First-principles data

Within DFT-HSE06, rhombohedral Mo2SSeTe2 [R3m, No. 160] is found to have a calculated bandgap of 0.78 eV.

Within evGW0@r2SCAN, anti-K2NiF4-type Ca4As2O is found to have a calculated bandgap of 2.43 eV.

Within DFT-PBEsol, orthorhombic RbKAuAs [Ama2, No. 40] is found to have a calculated bandgap of 0.96 eV.

Within mTASK, rhombohedral MgAgBr3 [R-3, No. 148] is found to have a calculated bandgap of 4.78 eV.

Within sX-LDA, SrMg2As2 [I4/mmm] is found to have a calculated bandgap of 0.78 eV.

Hf2TaCN [R3m] (on the lattice of Hf2ZrCN) was studied in HISS, where its calculated bandgap equals 0.00 eV.

Within r2SCANh, rhombohedral NaFeO3 [R-3, No. 148] is found to have a calculated bandgap of 2.42 eV.

hexagonal Zr2AgZn6 [P6/mmm, No. 191] was studied in DFT-HSE06, where its calculated bandgap equals 0.00 eV.

Within DFT-HSE06, c-Hf3N4 (+1.5% [110] uniaxial strain) is found to have a calculated bandgap of 1.92 eV. Measurements on unstrained Hf3N4 (cubic (c-Hf3N4), I-43d) find a band gap of 1.8 eV.

Within DFT-HSE06, rhombohedral SnGe5Si2 [R3m, No. 160] is found to have a calculated bandgap of 0.56 eV.

Within r2SCAN+SOC, RuGe2 [C2/m] is found to have a calculated bandgap of 0.00 eV.

Within r2SCAN+rVV10, cubic Co2MnIn [Fm-3m, No. 225] is found to have a calculated bandgap of 0.00 eV.

Within DD-r2SCANH, cubic Cs2SCl6 [Fm-3m, No. 225] is found to have a calculated bandgap of 4.01 eV.

orthorhombic Mg2CdSe3 [Cmc21, No. 36] was studied in WC, where its calculated bandgap equals 1.82 eV.

tetragonal B2NP [P-4m2, No. 115] ((110) plane strained biaxially by +1.5%) was studied in GW (G0W0@r2SCAN), where its calculated bandgap equals 2.20 eV.

Within r2SCAN+rVV10, tetragonal PtPd2Au [P4/mmm, No. 123] (cell parameters taken from PtPd2Cu) is found to have a calculated bandgap of 0.00 eV.

cubic K6OTe2 [Fm-3m, No. 225] was studied in DD-RSH-CAM, where its calculated bandgap equals 2.73 eV.

Within SOGGA, orthorhombic ZrTaAu8 [Cmmm, No. 65] is found to have a calculated bandgap of 0.00 eV.

Within QSGW, BaPO3 [Fm-3m] is found to have a calculated bandgap of 2.48 eV.

Within DFT-r2SCAN, tetragonal TiVGe [P4/nmm, No. 129] (shear strain of +2.4% between the [001] and [110] directions) is found to have a calculated bandgap of 0.00 eV.

trigonal Ta2WNb2C5 [P3m1, No. 156] was studied in optPBE-vdW, where its calculated bandgap equals 0.00 eV.

tetragonal CsKTl2Pb2 [P4mm, No. 99] was studied in DFT-r2SCAN, where its calculated bandgap equals 0.00 eV.

Ru3Cu2Ag [P3m1] was studied in MGGAC, where its calculated bandgap equals 0.00 eV.

LaRu2Si2N [I4/mmm] (+1.5% uniaxial strain along [110]) was studied in HSE12s, where its calculated bandgap equals 0.00 eV.

Within rVV10, Ti2GeN [R-3m] is found to have a calculated bandgap of 0.00 eV.

Hf2PdAg [Fm-3m] was studied in DFT-r2SCAN, where its calculated bandgap equals 0.00 eV.

Within evGW@r2SCAN, monoclinic Bi4AsPSe3S [Cm, No. 8] (remark: doubtful: the step to a band edge, which was taken from another method's bands, may not hold here) is found to have a calculated bandgap of 0.61 eV.

Hf8Al3Pb [P422] was studied in DFT-r2SCAN, where its calculated bandgap equals 0.00 eV.

LiVTe2 [P63/mmc] was studied in B1WC, where its calculated bandgap equals 0.97 eV.

Rb3LaBr6 [C2/m] was studied in EV93, where its calculated bandgap equals 3.98 eV.

rhombohedral Cs4SSe [R-3m, No. 166] was studied in DFT-HSE06, where its calculated bandgap equals 2.72 eV.

cubic RhCu2 [Fd-3m, No. 227] was studied in MS2, where its calculated bandgap equals 0.00 eV.